Calculated properties

| Formula | Space group | Functional | Formation energy [eV/atom] |
|---|---|---|---|
| Mg2MoPt3 | #123 | DFT-HSE06 | -0.71 |